Crystal, Space group, Case, Method, Remark, Result
ScAlO3, P21/m, +3% biaxial strain in the (100) plane, DFT-r2SCAN, -, lowest Γ-point phonon frequency excluding acoustic modes (imaginary reported as negative) 127.2 1/cm; average ε∞ 3.342; long-wavelength refractive index n∞ averaged over polarisation directions 1.828
Cr4 Ru1, I4/m, "under biaxial strain of +2% in the (001) plane, other dimensions fixed", DFT-HSE06, -, lowest Γ-point phonon frequency excluding acoustic modes (imaginary reported as negative) 161.8 1/cm
Ca2Ni3P4, P-4m2, -, PET-OMat-S (machine-learned potential), -, lowest Γ-point phonon frequency excluding acoustic modes (imaginary reported as negative) 116.6 1/cm
Mg1 Mn2 Se2 Te1, Imm2, -, DFT-PBEsol, not the ground state, lowest Γ-point phonon frequency excluding acoustic modes (imaginary reported as negative) 48.72 1/cm